Computed values

LDA predicts that Rh3Zn3Ti2 (R-3m) (1/1 SL) has a DOS within ~0.4 eV of EF of 0.876 states/eV per atom.